compound, space group, case, functional, result
SrLa₂MnO₆, "Cmcm, No. 63", -, r2SCAN+U, atomic volume 14.8 Å^3/atom
GaSbO4, I41/a, -, DFT (r2SCAN), enthalpy of formation -1.61 eV atom⁻¹
Cu2RhTiO6, Cccm, -, DFT (r2SCAN), maximum local magnetic moment 0.57 μB; magnetization 0.11 T; absolute spin polarisation at the Fermi level 100 %; energetic preference for ferromagnetism over the lowest-lying alternative ordering 15 meV per magnetic atom
AsTe₃, "Ia3̄d, No. 230", (100) face, r2SCAN+rVV10, E_surf 0.30 J m⁻²